Simulation summary

When the reaction C5H9O2* + H2O → tBuCOOH + OH* at a full inhibitor layer of pivalic acid (bound by tBuCOOH + OH* → C5H9O2* + H2O; 3.3 per nm²) on amorphous HfO2 with 6.7 OH per nm² (1.19 nm² cell, gas at 10 Pa) is calculated with transition-state theory on optB88-vdW//r²SCAN+rVV10 (remark: r2SCAN+rVV10 missed its lab check on layers' densities and losses; a higher saddle may lie on the way; includes a rearrangement of the surface; one patch of a glass that a learned potential made), the base-10 logarithm of the per-site net rate in s⁻¹ at 150 °C, assuming no competing reactions is -4.4, the base-10 logarithm of the per-site net rate in s⁻¹ at 250 °C, assuming no competing reactions is -2.3, the base-10 logarithm of the per-site net rate in s⁻¹ at 350 °C, assuming no competing reactions is -1.2 and the base-10 logarithm of the per-site net rate in s⁻¹ at 450 °C, assuming no competing reactions is -0.8.
We ran transition-state theory on rev-vdW-DF2//r²SCAN+rVV10 on the reaction CCTBA → Co2(CO)5(C6H10)* + CO* (CCTBA = dicobalt hexacarbonyl tert-butylacetylene) at a full inhibitor layer of aniline (bound by aniline → C6H6N* + ½ H2; 5.4 per nm²), less one molecule per cell, on clean Cu(111) (1.48 nm² periodic slab, gas held at 10 Pa) (remark: not checked against measurements; a higher saddle may lie on the way; a product has no bond to the surface, and might desorb; a surface atom is drawn up, over an unknown barrier; an unconfirmed saddle; the product can fall back, so it assumes a further step that takes 1 s; with estimated vibrations) and found that its base-10 logarithm of the per-site net rate in s⁻¹ at 150 °C, assuming no competing reactions is -27.5, its base-10 logarithm of the per-site net rate in s⁻¹ at 250 °C, assuming no competing reactions is -24.7 and its base-10 logarithm of the per-site net rate in s⁻¹ at 350 °C, assuming no competing reactions is -22.9.
We ran transition-state theory on optB88-vdW//r²SCAN+rVV10 on the reaction HfCl4 → HfCl3* + Cl* at a full inhibitor layer of butylsilane (bound by SiH3(nBu) → SiC4H10* + H2; 6.3 per nm²), less one molecule per cell, on bare Ru(0001) (1.57 nm² cell, gas at 10 Pa) (remark: not checked against measurements; from a constrained structure, not a true saddle; the inhibitors move aside, over an unknown barrier; the product can fall back, so it assumes a further step that takes 1 s; the reference layer relaxed to a lower form; the top may be a constrained point on the way into the layer; with estimated vibrations) and found that its base-10 logarithm of the per-site net rate in s⁻¹ at 150 °C, assuming no competing reactions is -27.6, its base-10 logarithm of the per-site net rate in s⁻¹ at 250 °C, assuming no competing reactions is -24.8 and its base-10 logarithm of the per-site net rate in s⁻¹ at 350 °C, assuming no competing reactions is -22.9.
We ran transition-state theory on optB88-vdW//r²SCAN+rVV10 on the reaction MoO2Cl2 → MoO2Cl2* (between the inhibitors) at a full inhibitor layer of p-toluidine (bound by toluidine → C7H8N* + ½ H2; 5.6 per nm²), less one molecule per cell, on pristine TiN(100) (1.78 nm² periodic slab, gas held at 10 Pa) (remark: not checked against measurements; from a constrained structure, not a true saddle; the top may be a constrained point on the way into the layer; with estimated vibrations) and found that its base-10 logarithm of the per-site net rate in s⁻¹ at 250 °C, assuming no competing reactions is -11.3, its base-10 logarithm of the per-site net rate in s⁻¹ at 400 °C, assuming no competing reactions is -9.2 and its base-10 logarithm of the per-site net rate in s⁻¹ at 550 °C, assuming no competing reactions is -7.8.
We ran transition-state theory on ωB97M-V//r²SCAN+rVV10 on the reaction C6H6O3P* + H* → PhPO3H2 at a full inhibitor layer of phenylphosphonic acid (bound by PhPO3H2 + OH* → PC6H6O3* + H2O; 3.4 per nm²) on amorphous SiO2 with 4.1 OH per nm² (1.45 nm² cell) (remark: r2SCAN+rVV10 missed its lab check on layers' densities and losses; one patch of a glass that a learned potential made; the loss may only thin the layer; the saddle may be that of another motion; the slab has a lower form) and found that its base-10 logarithm of the per-site net rate in s⁻¹ at 150 °C, assuming no competing reactions is -22.5, its base-10 logarithm of the per-site net rate in s⁻¹ at 250 °C, assuming no competing reactions is -14.2, its base-10 logarithm of the per-site net rate in s⁻¹ at 350 °C, assuming no competing reactions is -8.6 and its base-10 logarithm of the per-site net rate in s⁻¹ at 450 °C, assuming no competing reactions is -4.5.
We ran transition-state theory on rev-vdW-DF2//r²SCAN+rVV10 on the reaction Hf(NMe2)4 → C8H23HfN4* + H* (by C-H scission; Hf(NMe2)4 = tetrakis(dimethylamido)hafnium) at a full inhibitor layer of butanethiol (bound by BuSH → C4H9S* + ½ H2; 6.1 per nm²), less one molecule per cell, on clean W(110) (1.48 nm² periodic slab, gas held at 10 Pa) (remark: not checked against measurements; a higher saddle may lie on the way; a product has no bond to the surface, and might desorb; an unconfirmed saddle; the reference layer relaxed to a lower form; with estimated vibrations) and found that its base-10 logarithm of the per-site net rate in s⁻¹ at 150 °C, assuming no competing reactions is -35.4, its base-10 logarithm of the per-site net rate in s⁻¹ at 250 °C, assuming no competing reactions is -30.0 and its base-10 logarithm of the per-site net rate in s⁻¹ at 350 °C, assuming no competing reactions is -26.2.
We ran transition-state theory on optB88-vdW//r²SCAN+rVV10 on the reaction HfCp2Cl2 → C10H9Cl2Hf* + H* (by C-H scission; HfCp2Cl2 = dichlorobis(cyclopentadienyl)hafnium) on clean Co(0001) (0.84 nm² periodic slab, gas held at 10 Pa) (remark: r2SCAN+rVV10 missed its lab check on sticking probabilities; assumes that the H is carried off; crowded by its periodic images; the adsorbed molecule has a nearly broken bond; with estimated vibrations) and found that its base-10 logarithm of the per-site net rate in s⁻¹ at 150 °C, assuming no competing reactions is 2.4, its base-10 logarithm of the per-site net rate in s⁻¹ at 250 °C, assuming no competing reactions is 3.8, its base-10 logarithm of the per-site net rate in s⁻¹ at 350 °C, assuming no competing reactions is 3.9 and its base-10 logarithm of the per-site net rate in s⁻¹ at 450 °C, assuming no competing reactions is 3.4.
When the reaction O-H* + MoO2(acac)2 → O-MoO2(acac)* + Hacac (MoO2(acac)2 = bis(acetylacetonato)dioxomolybdenum) at a full inhibitor layer of acetic acid (bound by AcOH + OH* → C2H3O2* + H2O; 5.4 per nm²), less one molecule per cell, on amorphous Al2O3 surface with an OH density of 7.2 nm⁻² (1.11 nm² periodic slab, gas held at 10 Pa) is calculated with transition-state theory on ωB97M-V//r²SCAN+rVV10 (remark: not checked against measurements; one patch of a glass that a learned potential made; the inhibitors move aside, over an unknown barrier; the reference layer relaxed to a lower form; the slab has a lower form; with estimated vibrations), the base-10 logarithm of the per-site net rate in s⁻¹ at 150 °C, assuming no competing reactions is -19.0, the base-10 logarithm of the per-site net rate in s⁻¹ at 250 °C, assuming no competing reactions is -15.8 and the base-10 logarithm of the per-site net rate in s⁻¹ at 350 °C, assuming no competing reactions is -14.0.